DFT results

trigonal ordered Ge₀.₂₅Si₀.₇₅ (space group P3m1, No. 156), Si-site In (site 8 of 12), 1/48 substitution | LDA (remark: doubtful: the moment doesn't fit the electron count, so bands are partly filled on this k-mesh) | calculated gap between filled and empty levels: 0.000 eV
hexagonal La₂O₃ (space group P3̄m1, No. 164), La-site Ce, 1/12 substitution | HSE06 | calculated gap between filled and empty levels: 2.769 eV | net spin moment of the cell: 1 μB | largest spin moment on one atom: 0.967 μB
trigonal ClNZn₂ (space group P3m1, No. 156), neutral Zn monovacancy (3-fold site), +2% biaxial strain in the (0001) plane of the ordered structure, 36-atom supercell | LDA | calculated gap between filled and empty levels: 0.108 eV
trigonal ordered In₀.₂₅Ga₀.₇₅Se (space group P3m1, No. 156), neutral In monovacancy, calculated in a cell of 32 atoms | PBE+D3(BJ) (remark: doubtful: the moment doesn't fit the electron count, so bands are partly filled on this k-mesh) | calculated gap between filled and empty levels: 0.000 eV
triclinic BiSbSeTe₂ (space group P1̄, No. 2) | PBE+D3(BJ) (remark: doubtful: the k-points may have missed a band edge, or a crossing of bands) | calculated gap between filled and empty levels: 0.053 eV
trigonal ordered CdSe₀.₅Te₀.₅ (space group P3m1, No. 156), Se-site Sb, 1/9 substitution | optB88-vdW | calculated gap between filled and empty levels: 0.000 eV
monoclinic ordered Ge₀.₈₁₂₅Si₀.₁₈₇₅ (space group Cm, No. 8) | PBEsol | calculated gap between filled and empty levels: 0.000 eV
cubic O₃SrTi (space group Pm3̄m, No. 221), neutral O monovacancy, calculated in a cell of 40 atoms | PBE | calculated gap between filled and empty levels: 0.000 eV
Hg2SSe (space group P3m1), Sb substituting for Se (site 2 of 3), 1 in 9 | PBE (remark: doubtful: the moment doesn't fit the electron count, so bands are partly filled on this k-mesh) | calculated gap between filled and empty levels: 0.000 eV
orthorhombic GaLiSSe (space group Pmn2₁, No. 31), Se-site As, with 25% arsenic | LDA | calculated gap between filled and empty levels: 0.000 eV
tetragonal GeMnTe₄Tl₂ (space group I4̄2m, No. 121), Ge-site Al, 1/4 substitution | PBE | calculated gap between filled and empty levels: 0.000 eV
orthorhombic O₅Ta₂ (space group Cmmm, No. 65), O-site N (site 2 of 3), with 5% nitrogen | PBE0@PBE | calculated gap between filled and empty levels: 2.867 eV | net spin moment of the cell: 1 μB | largest spin moment on one atom: 0.243 μB
orthorhombic ordered W₀.₂₅Mo₀.₇₅S₂ (space group Pmm2, No. 25), neutral Mo monovacancy (site 1 of 3), calculated in a cell of 24 atoms | r2SCANh (remark: doubtful: the moment doesn't fit the electron count, so bands are partly filled on this k-mesh) | calculated gap between filled and empty levels: 0.000 eV | net spin moment of the cell: 1.5 μB | largest spin moment on one atom: 0.152 μB
rock-salt PbSe (space group Fm-3m), neutral H interstitial, 32-atom cell | PBE | calculated gap between filled and empty levels: 0.000 eV | calculated widest gap near the Fermi level: 0.213 eV; vs expt.: undoped PbSe (Fm-3m): band gap = 0.27 eV (approximate)
BiTe (space group P-3m1) | PBE+D3 | calculated gap between filled and empty levels: 0.054 eV
In3As2Sb (space group P3m1), Sn substituting for Sb, 1 in 4 | r2SCAN (remark: doubtful: the moment doesn't fit the electron count, so bands are partly filled on this k-mesh) | calculated gap between filled and empty levels: 0.000 eV
rhombohedral Al₂NP (space group R3m, No. 160), P-site Ge, with 25% germanium | LDA | calculated gap between filled and empty levels: 0.000 eV
monoclinic AlMg₅Sb₆Sr₃ (space group C2/m, No. 12), near configuration | HSE06 | calculated gap between filled and empty levels: 0.000 eV | largest spin moment on one atom: 0.000 μB
orthorhombic As₄Ga₂In₄NP (space group C222, No. 21) | PBE (remark: doubtful: the k-points may have missed a band edge, or a crossing of bands) | calculated gap between filled and empty levels: 0.017 eV
wurtzite InSb | PBEsol | calculated gap between filled and empty levels: 0.000 eV
InAlPSb (space group Pm) | LDA | calculated gap between filled and empty levels: 0.136 eV
trigonal CdHg₂Se₃ (space group P3m1, No. 156), neutral Hg monovacancy (site 1 of 2), calculated in a cell of 24 atoms | PBE (remark: doubtful: the moment doesn't fit the electron count, so bands are partly filled on this k-mesh) | calculated gap between filled and empty levels: 0.000 eV
rhombohedral Cl₂CsO₆Rb (space group R3m, No. 160), neutral Cl monovacancy (site 1 of 2), calculated in a cell of 30 atoms | HSE06@PBE | calculated gap between filled and empty levels: 3.298 eV | net spin moment of the cell: 1 μB | largest spin moment on one atom: 0.263 μB
monoclinic Ge₂N₈Si₃Sn (space group Pm, No. 6), Si-site Bi (site 1 of 3), 1/6 substitution | r2SCAN+rVV10 | calculated gap between filled and empty levels: 0.000 eV